## Zr diffusion along the coincidence interface of Ir(111) with O-terminated α-quartz SiO2(0001), matched at 13:4 surface cells, rotated by 13.9°, SiO2 strained by -0.4% and -0.4%
r2SCAN results
remark: this method missed its lab check; an idealized interface; metastable, as the host can rebuild around the defect; the defect probably lies lower away from the interface; may depend on the cell's width
activation energy Q for diffusion parallel to [-101], incl. any defect formation: 2.21 eV
activation energy Q for diffusion parallel to [1-21], incl. any defect formation: 2.21 eV
change in diffusion activation energy from bulk to boundary (direction of lowest activation energy): -1.89 eV
Ea,gb(min) − Ea,bulk + ΔE_seg: -5.68 eV

## β-gallia (C2/m), defect pair of interstitial H and a substitutional Fe impurity at the Ga site, Ga sublattice position coordinated by 6 O atoms, mean separation 2.00 Å, total spin magnetization 4 μB (charge state +2), 5 μB (charge state +1)
HSE06 + one-dimensional multiphonon theory results
remark: the pair isn't bound at some charges; the host also self-traps holes; the repulsion is overstated; such values missed their lab check badly, and real capture can be far faster
hole-capture cross section of the +1 charge state at 300 K, direct multiphonon process: 8.6e-22 cm²
hole-capture cross section of the +1 charge state at 150 K, direct multiphonon process: 7.3e-24 cm²
hole-capture cross section of the +1 charge state at 450 K, direct multiphonon process: 1e-20 cm²
hole trapping coefficient at 300 K via direct multiphonon emission, trap charge state +1 prior to capture: 5.2e-15 cm³/s
activation energy of the hole capture cross section near 300 K for charge state +1: 0.17 eV

## the aqueous cleavage of the Si-Si bond of SiH-Si at a corner of a ten-atom cage cut from silicon and capped with H, as on a (111) face (a cluster model of silicon) by F⁻ with NH4⁺, 3 further explicit waters, etchant at 1 mol/L, its parts already together, direct path with no adduct
ωB97M-V/SMD//B3LYP-D4 results
remark: this method missed its lab check; no saddle was found, so a constrained structure stands in for it
TS1 Gibbs energy minus the sum of the isolated reactant Gibbs energies (Si-F formation, Si-Si scission, T = 25 °C): 110.2 kJ mol⁻¹

## aqueous-phase Si–H bond breaking induced by HF2⁻ in the SiH(GeH3)(OH)–H cluster representing SiGe, plus 3 explicit H2O, etchant conc. 1 M, proceeding associatively
LC-ωPBE-D3(BJ)/SMD//B3LYP-D4 results
remark: this method missed its lab check; the change with temperature is unreliable
log10 of the Eyring rate constant per bond (s⁻¹) at 80 °C and 1 M etchant: 2.2

## theta-aluminium oxide (C2/m), defect pair of interstitial H and a substitutional N impurity at the O site, charge -1, spin 1/2, on the O site with 3 Al at a mean 1.83 Å, about Cs symmetry, nucleus: Al with 6 O at 1.82 to 2.01 Å, 4.1 Å from the atom with the most spin, mean of 2 alike
HSE06 results
remark: this charge is never the stable one
²⁷Al CQ: -4.11 MHz
EFG asymmetry parameter η: 0.68
atomic spin population (Voronoi partitioning): 0.007 electrons
s-projected spin magnetization within the atom's PAW sphere: 0.004 electrons
p contribution to the site's PAW-sphere spin magnetisation: 0.002 electrons
d-projected spin magnetization within the atom's PAW sphere: 0.001 electrons

## Ag at the coincidence interface of Cu(111) with Mo(110), one solute atom per 1.11 nm², matched at 10:8 surface cells, rotated by 5.3°, Mo strained by 0.3% and -1.7%
PBEsol results
remark: the same calculation in r2SCAN missed its lab check; an idealized interface, with no sites tried inside the Mo; the conductor would break within itself first
effect of solute on work of separation, per solute atom, Rice-Wang (positive = cohesion-enhancing, negative = embrittling), Cu-side fracture surface carrying the solute: -0.46 eV

## a-GeS2, one HF molecule, at one cell's bottleneck, in a ring of 8 Ge and 8 S atoms, centred 2.41 Å from the nearest atom of the undisturbed glass, closest contact H to S 1.97 Å
r²SCAN+rVV10 results
remark: not checked against measurements; a learned potential made the glass
bottleneck energy of the easiest permeation path through the glass, relative to the permeant in vacuum: -0.03 eV
diffusion activation energy ED (maximum along the most favourable pathway through the glass, measured from the most stable site): 0.46 eV
zero-point energy correction to the permeation barrier: 0.05 eV

## TiB2 (P6/mmm), Be on B's site, rich limits set by the pure elements or spontaneous vacancies, ignoring other compounds
optB86b-vdW on r²SCAN geometries results
remark: not checked against measurements; may not be converged with the cell's size
Be impurity formation energy in the Ti-rich limit, referenced to bulk Be: -0.33 eV
Be impurity formation energy in the B-rich limit, referenced to bulk Be: 1.32 eV

## HfO2 film on the Si(001) substrate, O atom (bonded to 1 B at 1.36 Å and 1 Si at 1.70 Å with an angle of 135°; bonded to the added B; 0.2 Å into the Si from the interface) at a Si dangling bond (backed by two Si and one O) with B in place of the Si (charge 0; 0.9 Å into the Si from the interface) in a stack
HSE06 results
remark: one small model of the interface
ground-state intrinsic atomic orbital charge q_IAO of O: -0.63 e

## Ge(110) with a single hydrogen atom chemisorbed on each first-layer germanium atom, etch step (*Ge)(*GeH)2Ge(OH) + H2O(g) → (*GeH)2Ge(OH)2 + *GeH (H2O breaking the Ge-Ge back bond), periodic slab with a lateral area of 1.36 nm²
r²SCAN+rVV10 results
remark: not checked against measurements
reactant adsorption energy (negative if bound): -0.37 eV
product energy relative to the separated reactants: 0.30 eV

## 2×1-reconstructed Si(100) slab with both atoms of every dimer singly F-terminated, C atom (in C9H17N2Zr; bonded to H, 2 C and Zr; one of 5 alike) of reacted ZrCp(NMe2)3 (split into C9H17FN2Zr (with F from the slab, on F) and C2H6N (on Si)), adsorbed at an areal density of 0.85/nm²
PBEsol ΔSCF on r²SCAN+rVV10 geometries results
remark: not checked against measurements; other products may be lower
C 1s CLS vs. gaseous ZrCp(NMe2)3 (C bonded to H, 2 C and Zr): 0.32 eV

## tantalum mononitride (P-6m2), Br bound to the N vacancy, Br coordinated by 6 Ta and 8 N, vacancy formation energy included, Br referenced to Br2 gas and removed N to elemental N
r²SCAN+rVV10 on rescaled r²SCAN geometries results
remark: not checked against measurements
heat of solution without zero-point correction: 8.35 eV
solution energy including r2SCAN zero-point energy: 8.40 eV